First-principles data

| formula | system | method | d(Pt–I) [Å] |
|---|---|---|---|
| gaseous PtI⁻ | singlet, anion of: platinum monoiodide | ωB97X-D3(BJ) | 2.462 |